Simulation summary

r2SCAN+D3(BJ) run on MgTiTa₂O₈ (C2), point defect Va_{O}× (next to 1 Ta and 1 Ti), vs. pure elements, 24 atoms/cell (remark: doubtful: it includes the strain energy of another functional's geometry) finished: ΔEf = 5.6 eV
r2SCAN run on Sc₂Pt₂Ga(100) surface (Immm), 6.3 Å slab finished: mean density of states in a window of roughly ±0.2 eV centred on EF = 0.692 states/eV per atom
PBEsol run on Al₄NP₂As (Pmm2), point defect Va_{P}× (site 2 of 2), vs. pure elements, 32 atoms/cell finished: ΔEf = 3.2 eV
TPSS run on NaLiBe2As2 (P-3m1), (11-20) surface, 5.7 Å film (remark: doubtful: it includes the strain energy of another functional's geometry) finished: surface energy = 0.8 J m-2
r2SCAN+SOC run on Ca₂GaAl₂ (C2/m), point defect Ga_{Al}× (9-fold site), vs. pure elements, 30 atoms/cell finished: ΔEf = -0.6 eV
LDA run on zircon-type YVO₄, point defect Ga_{V}, 1-in-8 replacement (remark: doubtful: it includes the strain energy of another functional's geometry) finished: energy of substitution = 8.0 eV
PET-OMat-S (machine-learned potential) run on VWMo₂Si₈ (Cmm2) finished: volume = 13 Å^3/atom
HSE06 run on In₅GaN₃PAs₂ (Cm) finished: calculated E_gap = 0.0 eV
AM05 run on AlB2 (P6/mmm), Hf substituting for Al, 1 in 18 (remark: doubtful: it includes the strain energy of another functional's geometry) finished: energy of substitution = -1.9 eV
r2SCAN run on Sr₂AgGa₃Al₄ (P4̄m2) finished: lattice parameter a = 4.364 Å, c lattice constant = 11.13 Å
r2SCAN run on Ca₂Ag₃In₂(001) surface (C2/m), 19.6 Å slab finished: mean NN distance = 2.925 Å, extent of the slab's atomic coordinates along the surface normal = 18.66 Å, shortest nearest-neighbor distance = 2.761 Å
PBEsol run on Co5Se8 (F-43m) finished: wavenumber of the lowest-lying optical phonon at the Brillouin zone centre (negative if imaginary) = 91.48 1/cm
r2SCAN+D3(BJ)-ATM run on LiInI₄O₁₂, nanosheet finished: ionisation energy = 7.3 eV
PBEsol run on cubic perovskite RbMnF₃ (remark: not the ground state) finished: net magnetic moment μ = 1.0 Bohr magnetons per atom
r2SCAN run on Ag₄Sn₂Se₅ (C2/m), point defect Ga_{Sn}, 1-in-6 replacement finished: lattice parameter a = 7.212 Å, b = 4.165 Å, c lattice constant = 18.39 Å, mean distance between the dopant and its 6 nearest neighbours = 2.719 Å, relative variation of the volume per atom = -1.513 %
r2SCAN run on TiCoSi (P31m), Rh substituting for Ti, 1 in 9 finished: mean density of states in a window of roughly ±0.4 eV centred on EF = 0.634 states/eV per atom